Simulation summary

TiAlN2 (I41/amd), F trapped at a vacancy of Al, F next to 1 Al and 2 Ti and 4 N, one Ti atom moved from its own site to a site of Al, including the vacancy's formation, F taken from HF with release of H2, removed Al referred to the pure element by DFT (r2SCAN) (remark: not checked against measurements) -> solution energy (without zero-point energy) 4.30 eV, solution energy (with zero-point energy) 4.26 eV
NiSi (Pnma, no. 62), Al-for-Si substitution (Al<sub>Si</sub>), rich limits from the elemental reference phases or the onset of spontaneous vacancy formation, neglecting secondary compound phases by optB86b-vdW on r²SCAN geometries (remark: not checked against measurements) -> solution energy (Ni-rich, Al from bulk Al) -1.16 eV, solution energy (Si-rich, Al from bulk Al) -0.18 eV
hydrogenated amorphous silicon, with 10% H (modelled as H12Si108), one N2 molecule, at one cell's lowest site, centred 2.77 Å from the nearest atom of the undisturbed glass, closest contact N to Si 2.77 Å by r²SCAN+rVV10 (remark: not checked against measurements; a learned potential made the glass; for the intact gas, which may also react with the glass) -> solution energy (from the free gas, negative if bound) 0.43 eV, zero-point correction to the solution energy 0.04 eV
Rh (Fm-3m, no. 225), substitutional Co dopant (Co<sub>Rh</sub>) by PBEsol on r²SCAN geometries (remark: not checked against measurements) -> solution energy (against bulk Co) 0.34 eV
OsAl (Pm-3m, no. 221), Cl bound to the Al vacancy, Cl coordination: 4 Al + 3 Os, one Os shifted from Os site to Al site, includes vacancy creation, reference states: gaseous Cl<sub>2</sub> for Cl, pure element for removed Al by RPBE on rescaled r²SCAN geometries (remark: not checked against measurements) -> solution energy (without zero-point energy) 4.69 eV, solution energy (with zero-point energy from r2SCAN) 4.71 eV
Mo<sub>2</sub>N (I4<sub>1</sub>/amd, no. 141), Cu-for-Mo substitution (Cu<sub>Mo</sub>), rich limits from the elemental reference phases or the onset of spontaneous vacancy formation, neglecting secondary compound phases by optB86b-vdW on r²SCAN geometries (remark: not checked against measurements; the host's order may not be its lowest; the perfect host can distort, which makes this less sure; may not be converged with the cell's size) -> solution energy (Mo-rich, Cu from bulk Cu) 0.34 eV, solution energy (N-rich, Cu from bulk Cu) 0.09 eV
TiN (Fm-3m, no. 225), Zn-for-Ti substitution (Zn<sub>Ti</sub>) by DFT (r2SCAN) (remark: not checked against measurements) -> solution energy (against bulk Zn and bulk Ti) 3.95 eV
Si<sub>27</sub>C<sub>18</sub>O<sub>45</sub>H<sub>54</sub> model of porous organosilicate glass (SiCOH) with two methyls for every three silicon atoms, one N2 molecule, energetically preferred site in one glass model, centered 3.17 Å from the nearest atom of the unperturbed network, closest approach N–H at 2.91 Å by rev-vdW-DF2 on r²SCAN+rVV10 geometries (remark: not checked against measurements; the glass is a bond-switching model) -> solution energy (from the free gas, negative if bound) -0.24 eV
borophosphosilicate glass (BPSG) with 3 B and 2 P atoms per 14 Si atoms (Si<sub>28</sub>B<sub>6</sub>P<sub>4</sub>O<sub>75</sub> cell), one He atom, energetically preferred site in one glass model, centered 2.98 Å from the nearest atom of the unperturbed network, closest approach He–O at 2.98 Å by PBE0-D3(BJ) on r²SCAN+rVV10 geometries (remark: not checked against measurements; the glass is a bond-switching model) -> solution energy (from the free gas, negative if bound) -0.05 eV
Cu (Fm-3m, no. 225), S–vacancy complex, S coordination: 12 Cu, incl. E<sub>f</sub>(vacancy), S source: H<sub>2</sub>S, H<sub>2</sub> released by PBEsol on rescaled r²SCAN geometries (remark: not checked against measurements) -> solution energy (without zero-point energy) 0.76 eV, solution energy (with zero-point energy from r2SCAN) 0.65 eV
a-Si<sub>4</sub>O<sub>5</sub>N<sub>2</sub>, one NO molecule, energetically preferred site in one glass model, centered 2.69 Å from the nearest atom of the unperturbed network, closest approach N–O at 2.72 Å by PBE0-D3(BJ) on r²SCAN+rVV10 geometries (remark: not checked against measurements; a learned potential made the glass; the search can miss sites where the gas takes an electron or reacts) -> solution energy (from the free gas, negative if bound) -0.16 eV
NiAl (Pm-3m), In on Ni's site, rich limits set by the pure elements or spontaneous vacancies, ignoring other compounds by optB86b-vdW on r²SCAN geometries (remark: not checked against measurements) -> solution energy (Ni-rich, In from bulk In) 3.19 eV, solution energy (Al-rich, In from bulk In) 2.13 eV
IrAl (Pm-3m, no. 221), F bound to the Ir vacancy, F neighboring 6 Al, incl. Ir vacancy formation, μ_F from HF with H<sub>2</sub> as product, μ_Ir from pure Ir by r²SCAN+rVV10 on rescaled r²SCAN geometries (remark: not checked against measurements; the real crystal is probably full of vacancies, unlike this ideal one) -> solution energy (without zero-point energy) 1.92 eV, solution energy (with zero-point energy from r2SCAN) 1.85 eV
single interstitial In atom in a-Ta<sub>36</sub>Si<sub>14</sub>N<sub>50</sub>, starting positions at the largest voids, after relaxation, mean over sites by PBEsol on r²SCAN geometries (remark: not checked against measurements; a learned potential made the glass; the glass settled further at some sites) -> solution energy (against bulk In) 1.18 eV
one excess La atom in methyl-terminated silicate glass (SiCOH) having 2 methyl groups per 3 Si atoms, defect charge 0, energetically preferred site of each cell, arithmetic mean over cells by PBEsol on r²SCAN geometries (remark: not checked against measurements; the glass is a bond-switching model) -> solution energy (against bulk La) 1.13 eV, solution energy (against a free La atom) -3.61 eV
an extra Mo atom in amorphous La2O3, charge +1, Fermi level at mid-gap, mean over cells' lowest sites by HSE06 on r²SCAN geometries (remark: not checked against measurements; a learned potential made the glass; charge or spin leaves the guest in some cells; the glass settled further in some cells; this method may prefer other sites) -> solution energy (against a free Mo atom) -3.08 eV